Formula & Method & Remark & Result \\
\hline
P-3m1 SiTe2(01-11) on I4/mmm BaO2(001) & r2SCAN+rVV10 & - & minimum interfacial distance 3.48 Å; dipole-induced potential shift at the interface 0.17 eV \\
LaLuO₃(111) on a Mo₂N(101) substrate, which rearranged & r2SCAN+rVV10 & this method missed its lab check & out-of-plane static dielectric constant of the film material (bulk value) 28.1; optical permittivity ε_opt of the film material (bulk crystal, along the film normal) 4.44 \\
Cmcm HfSi2(010) on P3121 GeO2(10-11) & r2SCAN+rVV10 with HSE06 band edges & this method failed a lab check: a barrier's change between two metals on one substrate & electron barrier height 0.43 eV; hole barrier height 5.00 eV \\
TiAlN₂(001) [rock salt (100)] on a SrSi₆N₈(100) substrate & r2SCAN+rVV10 & - & minimum interfacial distance 1.76 Å; dipole-induced potential shift at the interface -2.04 eV \\
amorphous Be0.6Ta0.4O1.6 on 4H-SiC & r²SCAN & a learned potential made the glass & gate dielectric density 5.377 g/cm3; gate dielectric optical permittivity ε_opt 3.354 \\
Fd-3m Si(100) on I-42d ZnGeAs2(100), fit 2 & r2SCAN+rVV10 & - & interfacial separation energy per unit area 1.55 J/m2; minimum distance across the interface 2.39 Å; dipole-induced energy shift at the interface -0.37 eV \\
VS₂/1L-GaSe contact & r2SCAN+rVV10 & - & unrelaxed separation energy per unit area 0.261 J/m2; interlayer distance 3.381 Å; WF of the contact 5.684 eV; vacuum level (VL) shift due to the added sheet -0.335 eV \\
B-type pentoxide-type Ta₂O₅(110) with a CuZn(110) overlayer & r2SCAN+rVV10 & - & interfacial distance 2.14 Å \\
cubic ZrO₂(110) with an InPO₄(011) overlayer & r2SCAN+rVV10 with HSE06 band edges & - & valence band offset of InPO₄ with respect to ZrO₂ -0.48 eV; conduction band offset of InPO₄ with respect to ZrO₂ -0.94 eV \\
F-43m BeS(110) on Pbam Ca2SnO4(101) & r2SCAN+rVV10 with HSE06 band edges & - & valence band offset of BeS with respect to Ca₂SnO₄ 1.42 eV; conduction band offset of BeS with respect to Ca₂SnO₄ 1.02 eV \\
Pd2B on InGaAs2(110) & r2SCAN with HSE06 band edges & this method failed its lab check & electron barrier height -0.01 eV; hole barrier height 0.53 eV \\
Ca-terminated orthorhombic perovskite-type CaTiO₃(010) with a TiAl(101) overlayer & r2SCAN+rVV10 & - & interfacial distance 2.30 Å \\